crystal, symmetry, system, theory, remark, result
monoclinic Ga2O3, -, "Rh atom occupying a Ga lattice site (Rh_Ga), charge +1, spin 1/2, on the Ga site with 6 O at a mean 2.00 Å, about Cs symmetry, nucleus: Ga with 4 O at 1.82 to 1.88 Å, 3.36 Å from the atom with the most spin, mean of 2 alike", r2SCAN on HSE06 geometries, the isotropic part lacks core polarization; in a test radical the isotropic part was over 25% off the all-electron value, "⁶⁹Ga isotropic hyperfine coupling -23.1 MHz; b(⁶⁹Ga) (axial hf term, A∥ = a + 2b) -0.49 MHz"
HfN, Fm-3m, "In migration by the vacancy mechanism, on N's site, paired with a vacancy of N", PBEsol on r2SCAN geometries, not checked against measurements; activation energies built on it missed their lab check, "activation energy for migration in three dimensions 3.31 eV; highest transition-state energy among the impurity hops, referenced to the ground-state impurity–vacancy complex 2.74 eV"
x = 1.75 composition of a-SiOₓ modeled by Si40O70, -, "one N2 molecule, at one cell's bottleneck, in a ring of 7 Si and 6 O atoms, centred 2.13 Å from the nearest atom of the undisturbed glass, closest contact N to O 2.56 Å", rev-vdW-DF2 on r2SCAN+rVV10 geometries, not checked against measurements; the glass is a bond-switching model, "ETS − E_gas for permeation (TS: highest point of the easiest path through the glass, gas: free-gas reference state) 1.39 eV; overall diffusion barrier along the optimal minimum-energy path (MEP) through the glass, referenced to the lowest-energy site 1.67 eV"
monoclinic ZrO2, -, "Pt atom occupying a Zr lattice site (Pt_Zr), charge +2, spin 1, about C1 symmetry, nucleus: Zr with 7 O at 2.06 to 2.26 Å, 4.33 Å from the atom with the most spin", r2SCAN on HSE06 geometries, "hardly checked against measurements for such a metal; a lower, rearranged state exists; the isotropic part lacks core polarization; in a test radical the isotropic part was over 25% off the all-electron value", ⁹¹Zr dipolar hyperfine term T (A∥ = a_iso + 2T) -1.07 MHz